First-principles data

InGaZnO4 (amorphous, quench rate = 270 K/ps), Ga atom (neighbours O at 1.80, 1.84 and 1.85 Å; nearest metal Zn at 2.88 Å; 1.98 Å from the defect) with the most spin in its sphere at an O vacancy (charge +1; the missing O was bonded to 2 Ga and 1 Zn; nearest metals Ga at 1.8 Å, Ga at 2.0 Å, Zn at 2.5 Å, Zn at 3.1 Å and In at 3.3 Å) by r2SCAN (remark: a learned potential made the glass; this form is never the stable one in HSE06) -> s-channel spin population in the atom's projector augmented-wave sphere 0.048 electrons, np↑ − np↓ within the atomic PAW sphere 0.066 electrons, d-orbital spin population in the atom's PAW sphere 0.006 electrons